DFT results

We ran harmonic transition-state theory on RPBE//rev-vdW-DF2 on the reaction MoO(OH)* → MoO2* + H* on Mo(111) and found that its log10 k$_{f}$(200 °C) in s⁻¹ is 6.5, its log10 k$_{f}$(300 °C) in s⁻¹ is 7.7, its log10 k$_{f}$(400 °C) in s⁻¹ is 8.5 and its lg(k$_{rev}$/s⁻¹) at 300 °C, site-normalised, unit coverages is 1.8. When missing O atom near the interface of amorphous Al$_{2}$O$_{3}$ with amorphous InGaZn$_{4}$O$_{7}$ (6.7 Å into the amorphous InGaZn4O7 from interface 2, total charge +2, reaction: H in the O vacancy + H on a nearby anion → the vacancy + H2) is calculated with r2SCAN meta-GGA (remark: one path at one site in one model; may include a change elsewhere in the stack; only H's modes are counted; not checked against measurements), the ZPE correction to the forward barrier (H) is -0.139 eV, the zero-point energy correction to the forward activation energy, with deuterium is -0.098 eV, the zero-point energy correction to the reverse barrier for hydrogen is -0.035 eV, the ΔZPE‡_rev (D) is -0.025 eV, the ΔE$_{ZPE}$ (reaction, H) is -0.104 eV and the difference in zero-point energy between products and reactants, with deuterium is -0.074 eV. We ran r2SCAN meta-GGA on the (111) CTB in boron nitride (F$\bar{4}$3m, no. 216) (rotation-type twin, free-carrier density 10×10²⁰ h⁺/cm³) and found that its dilatation normal to the fault plane is 0.019 Å. When perovskite SrHfO3 with 1 La for Sr and 1 N for O in 8 formula units (lowest arrangement found, stress-free, space group Pm, pseudocubic axes a ≤ b ≤ c, single domain at 0 K and fixed strain) is calculated with r2SCAN+rVV10 with PBEsol's Born charges and ε∞ (remark: this method missed its lab check), the orientationally averaged static dielectric constant is 29.3, the static κ along the a axis is 29.0, the static permittivity ε$_{b}$ is 28.8 and the static dielectric constant along c is 30.2. When ZrCl$_{4}$ adsorbed on Ru(0001) precovered with 1 ML H in fcc hollows (molecular adsorption, coverage 0.99 nm⁻²) is calculated with rev-vdW-DF2 (remark: not checked against measurements), the adsorption energy, negative when adsorption is favourable is -0.41 eV. We ran r2SCAN meta-GGA on interstitial hydrogen complexed with interstitial hydrogen in hexagonal lanthanum oxide (charge +2, at a 4-fold site of O, C1 but nearly Cs symmetry, local vibrational mode: the 6th highest of 6, shared by the defect's H and H) and found that its ω$_{harm}$ is 964 cm^-1 and its harmonic LVM frequency ω after D substitution of both H atoms in the defect is 690 cm^-1. When antisite nitrogen on the oxygen sublattice in sinoite (disilicon dinitride oxide) (ground-state structure at each charge state q) is calculated with DD-r2SCAN (remark: not checked against measurements), the (+1/0) level relative to the valence band maximum is 1.09 eV, the pressure dependence of the (+1/0) level above E$_{V}$, d(E$_{T}$ − E$_{V}$)/dP is 5 meV/GPa and the shift per unit pressure of the (+1/0) trap depth measured from the conduction band edge, E$_{C}$ − E$_{T}$ is 59 meV/GPa. We ran rev-vdW-DF2 on molybdenum tetrabromide (C2/m, no. 12) (remark: open d shells are described poorly without a U) and found that its shortest Br-Br interatomic distance is 3.253 Å, its shortest bromine-molybdenum distance is 2.458 Å and its shortest Mo-Mo interatomic distance is 2.810 Å. We ran HSE06 ΔSCF on r2SCAN geometries on an O atom (of a hydroxyl; neighbours Ga at 1.87 Å (which has 3 O), Zn at 2.03 Å (4 O), Zn at 2.15 Å (4 O); H at 1.020 Å; 1.02 Å from the defect) at an O vacancy holding two H (charge +2; as one H on metal and a hydroxyl; the missing O was bonded to 2 Ga and 1 Zn; nearest metals Ga at 1.8 Å, Ga at 1.9 Å, Zn at 2.3 Å, Zn at 2.7 Å and Zn at 3.6 Å) in amorphous Ga-Zn oxide (Ga:Zn = 1:2) (remark: a learned potential made the glass; without the cell's charged background, about 0.2 eV higher per unit of positive charge) and found that its O 1s BE shift vs. mean O BE of the defect-free film is 2.21 eV. We ran r2SCAN with semicore states on a Ga atom (bonded to 5 O at 1.86 to 2.07 Å) in In-Ga-Zn oxide (amorphous, 1:3:2 metal atomic ratio) (non-defective cell, melt-quench realization 2) (remark: such values missed their lab check; a learned potential made the glass) and found that its ⁷¹Ga quadrupolar coupling constant C_Q is 12.1 MHz. When a Zn atom (bonded to 4 O; 2.89 Å from the defect) at interstitial H (charge -1; as a hydroxyl; nearest metals Zn at 2.4 Å, In at 2.6 Å, Zn at 2.6 Å, In at 2.7 Å and Zn at 2.9 Å) in In-Ga-Zn oxide (amorphous, 5:1:3 metal atomic ratio) is calculated with LAK on r2SCAN geometries (remark: such values missed their lab check; a learned potential made the glass; it may ionize in a larger cell; metals trap two of the electrons, and in HSE06 such forms are almost never as stable as charge +1; includes a lasting rearrangement of the glass), the QCC C_Q for Zn-67 is -17.0 MHz. When the (01-14) surface of Co (P63/mmc) (unreconstructed, vicinal to (0001)) is calculated with r2SCAN+rVV10 on rescaled PBEsol geometries (remark: not checked against measurements), the work function Φ is 4.53 eV. When Co (hcp, P63/mmc) is measured, the work function is 5 eV. When an In atom (neighbours O at 2.09, 2.10, 2.16, 2.16 and 2.19 Å; nearest metal Ga at 3.33 Å; 4.75 Å from the defect) at an O vacancy (charge +1; the missing O was bonded to 1 In and 2 Ga; nearest metals Ga at 1.8 Å, Ga at 1.9 Å, In at 2.0 Å, Ga at 3.0 Å and Ga at 3.3 Å) in a-InGaO (In:Ga = 1:2) is calculated with r2SCAN meta-GGA (remark: not checked against measurements; a learned potential made the glass; this method's Ga and In couplings were 30 to 70% too small in two measured radicals; the isotropic part lacks core polarization; this form is never the stable one in HSE06), the isotropic hyperfine constant A$_{iso}$ of ¹¹⁵In is 80.0 MHz, the principal ¹¹⁵In hyperfine coupling constant of least magnitude is 78.6 MHz, the principal ¹¹⁵In hyperfine coupling constant of intermediate magnitude is 79.0 MHz and the ¹¹⁵In hyperfine coupling tensor principal component (largest in magnitude) is 82.5 MHz. When H randomly substituted for N in ditungsten nitride (I4$_{1}$/amd, no. 141) (concentration 36% on the nitrogen sublattice, 12.0 per 100 sites overall) is calculated with LDA on PBEsol geometries, the density of states at the Fermi level is 0.43 states/(eV atom). When the aqueous cleavage of the Si-Ge bond of Si(OH)3-GeH3 (a cluster model of SiGe) by F⁻ (3 further explicit waters, etchant at 1 mol/L, associative path) is calculated with r2SCAN-D4/SMD//B3LYP-D4 (remark: this method missed its lab check; ωB97M-V's barriers for Ge and SiGe are far above those from measured etch rates), the effective activation Gibbs energy at 25 °C (maximum rise above the lowest preceding minimum, reactants included) is 30.6 kJ mol⁻¹ and the log10 of the per-bond transition state theory rate in s⁻¹ at 25 °C in 1 M etchant is 7.4. When the gas-phase reaction BMe2(O2CH) → BMe2 + O2CH is calculated with a collision-limit estimate on r2SCAN-D4//PBE0-D3(BJ) (remark: not checked against measurements), the log10 of the upper-bound first-order rate constant (s⁻¹) in the high-pressure limit at 200 °C is -34.4, the log10 of the upper-bound first-order rate constant (s⁻¹) in the high-pressure limit at 300 °C is -24.8 and the log10 of the upper-bound first-order rate constant (s⁻¹) in the high-pressure limit at 400 °C is -18.1. We ran PBE0-D3(BJ)/SMD//B3LYP-D4 on Si–O bond cleavage in Si(OH)$_{3}$-OGe(OH)$_{3}$ (a cluster model of SiGe oxide) by HF and H$_{3}$O⁺ in aqueous solution (3 additional explicit water molecules, 1 M preassociated etchant, associative pathway) (remark: this method missed its lab check) and found that its free energy of the pre-reaction complex with respect to the isolated reactants at 25 °C is 9.2 kJ mol⁻¹, its G(TS1) − G(separated reactants) for Si–F bond formation with H transfer at 25 °C is 55.7 kJ mol⁻¹, its G(first intermediate, adduct) − G(separated reactants) at 25 °C is 27.9 kJ mol⁻¹, its Gibbs free energy of the second intermediate (adduct) relative to the separated reactants at 25 °C is 21.2 kJ mol⁻¹, its ΔG(separated reactants → Si-O cleavage TS3) at 25 °C is 31.7 kJ mol⁻¹ and its relative Gibbs energy of the post-reaction complex (25 °C, separated reactants as zero) is -0.5 kJ mol⁻¹. We ran harmonic transition-state theory on optB88-vdW//rev-vdW-DF2 on the reaction cyclo[CCCHCHCH]* → CCHCHCHC* on Ru/Si-terminated CsCl-type RuSi(110) (remark: the same calculation in rev-vdW-DF2 missed its lab check on barriers) and found that its log10 k$_{f}$(200 °C) in s⁻¹ is 3.7, its log10 k$_{f}$(300 °C) in s⁻¹ is 5.4, its log10 k$_{f}$(400 °C) in s⁻¹ is 6.6 and its common logarithm of the rate constant of the back reaction in s⁻¹ at 300 °C is 5.2. When Cl on O's site in amorphous In-Ga-Zn oxide (In:Ga:Zn = 10:1:1) (at an O site originally bonded to Zn at 1.97 Å, In at 2.13 Å, Ga at 2.15 Å, In at 2.21 Å) is calculated with HSE06 (relaxed in HSE06) (remark: a learned potential made the glass; not checked against measurements; one site in one model), the O-vacancy filling reaction energy vs. ½Cl$_{2}$ (q$_{empty}$ = +2, q$_{filled}$ = +1, E$_{F}$ at CBM, favorable below zero) is -1.35 eV. When isolated Rh atom on defective free-standing ML InSe (one V_Se, upper face) is calculated with r2SCAN+rVV10 (remark: not checked against measurements; a trap on the path costs more to leave; from below, a trap on the path costs more to leave), the penetration barrier from above, relative to the landing site is 1.29 eV and the E$_{b}$(bottom→top) through the sheet, referenced to the landing site is 0.02 eV. We ran rev-vdW-DF2 on 4-atom Cu cluster on α-cristobalite SiO$_{2}$(101) with 4.9 F per 100 Å² (most stable configuration found, no reaction with the surface) (remark: the same calculation in r2SCAN+rVV10 missed its lab check) and found that its energy released per atom when isolated adatoms aggregate into the cluster (positive if exothermic) is 1.55 eV, its detachment energy of one atom to an isolated adatom is 2.50 eV, its formation energy per atom with respect to bulk metal is 1.91 eV, its E$_{b}$/n relative to isolated gas-phase atoms (positive = bound) is 1.69 eV and its energy to split into supported clusters of 2 and 2 atoms is 1.57 eV. We ran r2SCAN meta-GGA on a Ga atom (bonded to 4 O; 3.21 Å from the defect) at interstitial H (charge -1; as H on metal; nearest metals Ga at 1.6 Å, Zn at 1.9 Å, Zn at 2.3 Å, In at 3.0 Å and Zn at 3.2 Å) in amorphous In-Ga-Zn oxide (In:Ga:Zn = 1:1:2) (remark: such values missed their lab check; a learned potential made the glass; usually not the lowest form at this charge; includes a lasting rearrangement of the glass) and found that its ⁷¹Ga quadrupolar coupling constant C_Q is -13.0 MHz and its asymmetry η$_{Q}$ of the quadrupole coupling tensor is 0.82. We ran PBEsol ΔSCF on r2SCAN+rVV10 geometries on a surface Hf atom (bonded to 6 O, and to N of the adsorbate; 1.9 Å below the adsorbate-free surface's top heavy atom) beside intact adsorbed NF3 on hydroxylated m-HfO$_{2}$($\bar{1}$11) with terminal and bridging OH coverages of 2.3 and 2.3 nm⁻² (surface concentration Γ = 0.76 nm⁻²) (remark: its lab check passed, but had no case like this; its calibration, in a metal, may not carry over; at best metastable, as a reacted form is lower; less sure for a transition metal in a compound) and found that its hafnium 4f7/2 ionisation energy referred to the adsorbate-free surface's vacuum level after calibration against a single measured line is 21.15 eV. We ran transition-state theory on HSE06-D3(BJ)//r2SCAN+rVV10 with a ωB97M-V cluster correction on the reaction SiCl4(g) → SiCl3* + Cl* (dissociative adsorption) at the two atoms of one dimer (bare Si and bare Si) on otherwise Cl-covered Si(001)-2×1 (2.36 nm² cell) (remark: r2SCAN+rVV10 missed its lab check on barriers) and found that its log10 of the number of barrier crossings per second per free site from the gas at 1 Torr and 400 °C is 0.1, its log10 of the number of barrier crossings per second per free site from the gas at 1 Torr and 600 °C is 0.4, its log10 of the number of barrier crossings per second per free site from the gas at 1 Torr and 800 °C is 0.7, its log10 of the number of barrier crossings per second per free site from the gas at 1 Torr and 1000 °C is 0.9, its base-10 log of the elementary-step rate constant, in s⁻¹, from the adsorbed initial state at 400 °C is 6.7 and its base-10 log of the elementary-step rate constant, in s⁻¹, from the adsorbed initial state at 600 °C is 7.9.